Calculated properties

CdHg4Te5 [I-4m2], (100) surface, 4.7 Å film by PBEsol+D3 -> ionization potential (IP) 5.2 eV
In₃GaN₄ [P3m1, trigonal], neutral N vacancy (site 2 of 4), 32-atom cell, from the pure elements by SevenNet-l3i5 (machine-learned potential) -> formation enthalpy 1.8 eV
ScGaAl₂S₆ [R3, rhombohedral], Zn on the Al site (site 2 of 2), 1 in 6 by PBE -> a-axis length 6.257 angstrom, c 16.76 angstrom, mean dopant–neighbour distance over the 6 closest atoms 2.529 angstrom, volumetric strain based on volume per atom 0.588 %
Sb2GaP2As [Cm], sheet, 1 layer by r2SCAN+rVV10 (remark: doubtful) -> ionization potential (IP) 4.4 eV
BaPbTi₂O₆ [I4mm, tetragonal], neutral interstitial Li atom, 30-atom cell by PBE (remark: doubtful) -> net spin magnetic moment per cell 0.246 μB, largest atomic spin magnetic moment 0.137 μB
GeHf3O8 [P-4m2] by HSE06@PBE -> computed electronic band gap 6.1 eV
Cs₂YAgF₆(110) surface [Fm-3m, cubic], 10.0 Å film by rev-vdW-DF2 -> computed electronic band gap 2.4 eV
CuPt-ordered InAlP₂(11-20) surface [R3m, rhombohedral], 4.0 Å film by PBE0@PBE -> ionization potential (IP) 6.5 eV
Hf₅CP₂N₂ [Cm, monoclinic] by PBEsol (remark: doubtful: it includes the strain energy of another functional's geometry) -> alloy formation enthalpy from the I4/m parent compounds Hf₅CN₄ and Hf₅CP₄ 201.7 meV atom⁻¹
Cd4S3Se [Amm2] by MACE-MPA-0 (machine-learned potential) -> largest normal-mode wavenumber at the simulation cell's Brillouin-zone center 266.8 cm⁻¹
SnPb₃S₂Se₂, 2D sheet by LDA (remark: doubtful) -> electron affinity 3.5 eV
MgCu₂O₃ [Pmmn, orthorhombic] by revPBE+D3(BJ) -> magnetic moment 0.1 μ_B/atom
SnGe₄STe₄ [Cm, monoclinic], neutral Ge vacancy (site 2 of 4), 30-atom cell, from the pure elements by rev-vdW-DF2 (remark: doubtful: it includes the strain energy of another functional's geometry) -> formation enthalpy 1.2 eV
Ga₃Al₃As₂Sb₄ [P1, triclinic], Sn on the Al site (next to 2 As and 2 Sb), 1 in 6 by PBEsol (remark: doubtful) -> substitutional energy 0.7 eV
Sn₃Ge₃N₈ [Pm, monoclinic], neutral antisite Sn on the Ge sublattice (site 3 of 3), 28-atom cell, from the pure elements by PBE+D3 (remark: doubtful: it includes the strain energy of another functional's geometry) -> formation enthalpy 0.9 eV
TaWSSe₃ [Pm, monoclinic] by PBE+D3(BJ) -> formation energy -0.8 eV per atom